First-principles data

Q: What does r2SCAN meta-GGA give for CaK2P2O7 in P21/c?
A: The energy above hull is 0.0 meV/atom, the cohesive energy is 5.28 eV/atom and the density is 2.77 g/cm³.

Q: What does r2SCAN+U give for RbNa2Mn3P4O14Cl in C2/c?
A: The Curie Weiss temperature is -34 K.

Task: estimate the r2SCAN meta-GGA result for NiRh2Ir in P4mm.
Answer: mean Bader basin volume (Ni) 9.9 Å³, mean Bader basin volume (Rh) 13.7 Å³ and mean Bader basin volume (Ir) 15.1 Å³

Task: estimate the r2SCAN meta-GGA result for BaAu4Ge12 in Im-3.
Answer: formation energy -0.1 eV per atom

Task: estimate the r2SCAN+U result for TiCr2FeO6 in P1.
Answer: electrons per atom (filled shells, O 2p) 5.0 and band centre from the valence band top (filled shells, O 2p) -4.60 eV

Q: What does r2SCAN meta-GGA give for PbIn2AgBa in I4mm?
A: The reflectance (450 nm) is 64 %, the reflectance (550 nm) is 58 %, the reflectance (633 nm) is 61 % and the reflectance (650 nm) is 63 %.

Q: What does r2SCAN meta-GGA give for Sn4Sr5 in C2/m?
A: The shear modulus is 22.3 GPa, the Young's modulus is 54.4 GPa, the Poisson ratio is 0.22, the density is 4.68 g/cm³, the hydrostatic bulk modulus is 31.9 GPa and the universal anisotropy index is 0.53.

Q: What does r2SCAN+rVV10 give for MnGa2Se4 in P-42m?
A: The net magnetic moment is 0.0 μB per atom.

Task: estimate the r2SCAN meta-GGA result for YHgTl in P-3m1.
Answer: calculated band gap 0.0 eV

Task: estimate the r2SCAN meta-GGA result for Sn2ZnY in P4/nmm.
Answer: absorption of a small sphere in water (400 to 700 nm) 11 μm²/μm³ and absorption of a small sphere in water (700 to 1350 nm) 6.2 μm²/μm³

Q: What does r2SCAN meta-GGA give for Au8Ca3Sb in R3m?
A: The mean Bader basin volume (Ca) is 13.9 Å³, the mean Bader basin volume (Au) is 22.9 Å³ and the mean Bader basin volume (Sb) is 28.5 Å³.

Q: What does r2SCAN meta-GGA give for MnFe2NiN in P4/mmm?
A: The unscreened plasma energy of free electrons is 3.28 eV, the least unscreened plasma energy over polarisations is 3.10 eV, the lowest plasmon is 12.71 eV, the sunlight absorbed by an opaque piece is 49 %, the daylight through a 10 nm film is 27 % and the width of hyperbolic range is 0.00 eV.